Simulation summary

compound, system, method, remark, result
dissociation of BHBr into BH and Br in the gas phase, -, ωB97M-V//ωB97X-D3(BJ), not checked against measurements, BDE at 0 K 3.51 eV
cyclo[C(CHCH3)CHCHCHCH]* on Ir(211), -, r2SCAN+rVV10//rev-vdW-DF2, the same calculation in rev-vdW-DF2 missed its lab check on binding energies, harmonic free energy of adsorption at 10 Pa and 200 °C -3.04 eV; harmonic free energy of adsorption at 10 Pa and 300 °C -2.73 eV; harmonic free energy of adsorption at 10 Pa and 400 °C -2.42 eV
one H2O molecule on free-standing monolayer h-BN with a ten-atom hole (two fused rings) whose 8 rim atoms each carry one H, "relaxed defect has out-of-plane asymmetry, one face labeled upper, at the transition state for passing through it", r2SCAN+rVV10, the molecule can also react with the sheet; within the noise, imaginary wavenumber of the unstable mode along the path with the membrane kept stationary 98 cm^-1
(101) surface of α-cristobalite SiO2 with a single-silanol density of 4.9 nm⁻², "etch step (*O)2Si(OH)2 + H2O(g) → (*O)Si(OH)3 + *OH (H2O breaking the Si-O back bond, with a neighbouring group of the surface as the proton's relay; once the site has reacted with 1 H2O), computational cell spanning 1.63 nm² in the surface plane", transition-state theory on HSE06-D3(BJ)//r2SCAN+rVV10 with a CCSD(T) cluster correction, r2SCAN+rVV10 missed its lab check on barriers; a higher saddle may lie on the way, decadic logarithm of the barrier-crossing frequency per vacant site in s⁻¹ from the gas at 1 Torr and 25 °C -23.9; decadic logarithm of the barrier-crossing frequency per vacant site in s⁻¹ from the gas at 1 Torr and 250 °C -13.2; decadic logarithm of the barrier-crossing frequency per vacant site in s⁻¹ from the gas at 1 Torr and 600 °C -7.5; base-10 logarithm of the first-order rate constant in s⁻¹ for reaction of the adsorbed reactant at 25 °C -23.3; base-10 logarithm of the first-order rate constant in s⁻¹ for reaction of the adsorbed reactant at 250 °C -8.5; base-10 logarithm of the first-order rate constant in s⁻¹ for reaction of the adsorbed reactant at 600 °C -0.6
low-density a-InGaZnO4 (ρ = 5.53 g/cm³), "Ga atom (bonded to 4 O; 3.77 Å from the defect) at an O vacancy (charge +2; the missing O was bonded to 1 In, 1 Ga and 1 Zn; nearest metals Ga at 2.0 Å, Zn at 2.1 Å, In at 2.3 Å, Ga at 2.6 Å and Ga at 3.3 Å)", r2SCAN, "not checked against measurements; a learned potential made the glass; includes a lasting rearrangement of the glass; without the cell's charged background, about 0.2 eV higher per unit of positive charge; with the core hole its sign may differ", "Ga 1s binding energy shift without final-state effects, relative to the Ga average in the defect-free film 0.35 eV; defect-induced initial-state shift in the Ga 1s binding energy of the same atom 0.00 eV"
layered hexagonal (held flat) GaN, clamped to the wurtzite phase's (0001) plane at -3% biaxial strain, r2SCAN+rVV10, -, volume per cation 24.13 Å³; ratio of the c to the a lattice parameter 1.904; mean of the two in-plane normal stresses (positive in tension) -15.0 GPa
β-trisilicon tetranitride, "nitrogen–silicon divacancy, charge 0, spin 1/2, on the N site with 3 Si at a mean 1.73 Å, about Cs symmetry, nucleus: Si with 4 N at 1.63 to 1.77 Å, 4.28 Å from the atom with the most spin, mean of 2 alike", DD-PBE0 on HSE06 geometries, the isotropic part lacks core polarization, isotropic ²⁹Si hyperfine parameter A_iso 1.59 MHz; silicon-29 dipolar hyperfine coupling constant (A∥ − A_iso)/2 -0.41 MHz
oxygen vacancy in amorphous indium–gallium–zinc oxide (In:Ga:Zn atomic ratio 1:3:2), "5-site average, local environment of the O site: 1 In, 1 Ga, 1 Zn", HSE06, a learned potential made the glass; not checked against measurements, "minimum one-hop energy barrier for vacancy migration, charge +2 0.62 eV"
a shorted capacitor of tetragonal (P4mm) PbTiO3 (001) between RuO2-ended SrRuO3(001) electrodes, "17 cation planes thick, ending in PbO, cubic perovskite SrRuO3 strained to fit the film, abrupt single-domain model, with Ba in place of all the outermost cations at its top interface, polarized toward the top interface, planes counted from the interface that the polarization points away from", r2SCAN+rVV10, not checked against measurements, out-of-plane polar off-centering of cations relative to anions in cation plane 1 0.22 Å; out-of-plane polar off-centering of cations relative to anions in cation plane 2 0.15 Å; out-of-plane polar off-centering of cations relative to anions in cation plane 3 0.22 Å; out-of-plane polar off-centering of cations relative to anions in cation plane 4 0.18 Å; out-of-plane polar off-centering of cations relative to anions in cation plane 5 0.21 Å; out-of-plane polar off-centering of cations relative to anions in cation plane 6 0.18 Å
aqueous Si-O scission with HF as the etching species (Si(OH)2F-OSiH3 cluster for SiO2), "microsolvated by 3 extra waters, 1 mol/L etchant, associative route", LC-ωPBE-D3(BJ)/SMD//B3LYP-D4, this method missed its lab check, "overall free-energy barrier ΔG‡ (25 °C, largest climb from the reactants or any earlier minimum) 47.3 kJ/mol; log10 of the Eyring rate constant per bond (s⁻¹) at 25 °C and 1 M etchant 4.5"
"one Ru atom on suspended single-layer 1H-NbS2 with two vertically aligned S vacancies, one per face", -, r2SCAN+rVV10 on rev-vdW-DF2 geometries, "not checked against measurements; assumes that the spin changes freely; noisy, as this method makes the sheet falsely magnetic", "ΔE‡ for passage through the sheet, relative to the landing site 1.98 eV"
unsupported (011) nanosheet comprising 12 cationic layers of orthorhombic Pbcn-ZrO2, "pristine surface, indexed using lattice parameters 5.0, 5.6 and 5.2 Å", LDA on r2SCAN+rVV10 geometries, not checked against measurements, parent-crystal ΔE vs. bulk monoclinic (P21/c) 198.1 meV per cation